Computed values

Formula  Symmetry  Case  Functional  max. principal κL (300 K, BTE, r2SCAN) [W m-1 K-1]  Average lattice thermal conductivity κL at 300 K without isotope scattering (Boltzmann transport equation, r2SCAN) [W m-1 K-1]  Four-phonon (4ph) share of scattering among the phonons responsible for heat transport at 300 K from the Peierls–Boltzmann equation in r2SCAN [%]  Phonon mean free path at which the normalized cumulative κL reaches 0.5 (BTE with r2SCAN, T = 300 K) [nm]  Lattice thermal conductivity κa at 300 K from r2SCAN BTE calculations [W m-1 K-1]  r2SCAN lattice thermal conductivity κL in the b direction at 300 K from the phonon Boltzmann equation [W m-1 K-1]
MgCdSe2  #33  temperature: 300  r2SCAN+rVV10  4.63  4.28  18.9  101.8  3.87  4.06